formula	symmetry	case	functional	result
Mg₂PBr	R3m	-	PBE+D3(BJ)	electron effective mass 0.19 m_e
TiAsCl	P3m1	-	optB88-vdW	volume 21.9 Å³/atom
TaNb₃C₂N₂	I4/mmm	-1.5% (001) biaxial strain	DFT (r2SCAN)	volume 10.7 Å³/atom
Sc₂GaAlO₆	P6̄m2	-	rVV10	electron effective mass 0.56 m_e